Simulation summary

[r2SCAN on HSE06 geometries] 4H-SiC, H interstitial defect, 4H polytype, charge 0, spin 1/2, about C3v symmetry, nucleus: C with 4 Si at 1.88 to 1.89 Å, 2.31 Å from the atom with the most spin, mean of 3 alike (remark: this charge is never the stable one; in a test radical the isotropic part was over 25% off the all-electron value): carbon-13 contact hyperfine coupling = 20.2 MHz, dipolar ¹³C hyperfine coupling constant T (A∥ = a_iso + 2T) = 4.40 MHz
[HSE06] cubic diamond (C), N-vacancy pair (N_C–v_C), charge -2, spin 1/2, about Cs symmetry, nucleus: C with 4 C at 1.51 to 1.56 Å, 1.51 Å from the atom with the most spin, mean of 2 alike: carbon-13 contact hyperfine coupling = -9.15 MHz, dipolar ¹³C hyperfine coupling constant T (A∥ = a_iso + 2T) = 1.71 MHz, atomic spin population (Voronoi partitioning) = 0.006 electrons, s contribution to the site's PAW-sphere spin magnetisation = -0.001 electrons, site-projected net spin of p character (PAW sphere) = -0.006 electrons